DFT results

HSE06 ΔSCF on r2SCAN+rVV10 geometries run on α-cristobalite SiO2(101) surface with 4.9 single silanol groups per nm², C atom (in C6H18Cl2GeSbSi2; bonded to 3 H and Si; one of 6 alike) of the adsorbed product of the step O-GeCl3* + Sb(SiMe3)3 → O-GeCl2(Sb(SiMe3)2)* + SiMe3Cl (earlier: GeCl4 binds at O-H and loses Cl as HCl), surface coverage 0.61 nm⁻² (remark: its lab check passed, but had no case like this; the product may have lower forms; less sure, as electrons probably drifted into a level that the hole pulls down) finished: E_B(C 1s) (adsorbate-free surface E_vac = 0, calibrated to one experimental line) = 289.69 eV
r2SCAN ΔSCF on r2SCAN+rVV10 geometries run on β-Si3N4(0001) with 6.0 NH2 and 6.0 NH per nm², C atom (in a molecule with no bond to the surface; bonded to H and 2 C) of intact adsorbed 2,2,6,6-tetramethyl-3,5-heptanedione (enol), coverage 0.67 per nm² (remark: its lab check passed, but had no case like this) finished: E_B(C 1s) (adsorbate-free surface E_vac = 0, calibrated to one experimental line) = 289.07 eV
r2SCAN ΔSCF on r2SCAN+rVV10 geometries run on clean monoclinic HfO2(001) surface, C atom (in C4H10Al; bonded to 3 H and C; one of 2 alike) of reacted AlEt3 (split into C4H10Al (on Hf and O) and C2H5 (on Hf)), surface coverage 0.95 nm⁻² (remark: its lab check passed, but had no case like this; the surface is metastable, as it has a lower form; other products may be lower) finished: E_B(C 1s) (adsorbate-free surface E_vac = 0, calibrated to one experimental line) = 289.72 eV